Calculated properties

DFT-r2SCAN gives platinum in an interstitial position in magnesium aluminum oxide spinel a minimum Pt–O interatomic distance in charge state +2 of 1.89 angstrom, a minimum Pt–O interatomic distance in charge state +1 of 1.86 angstrom and a minimum Pt–O interatomic distance in charge state 0 of 1.91 angstrom.
DD-RSH-CAM gives platinum in an interstitial position in cubic dicopper oxide (Pn-3m, no. 224) (remark: this charge state isn't settled) a minimum Pt–O interatomic distance in charge state +2 of 2.04 angstrom.